Computed values

[GGA-PBEsol] W solute atom at the [0001]-tilt Σ7 (21-30) symmetric GB in hexagonal close-packed Ru, solute coverage of one atom per 0.61 nm² (remark: the same calculation in r2SCAN missed its lab check): segregation energy from a substitutional site in bulk Ru (negative if bound) (most stable site) = -0.36 eV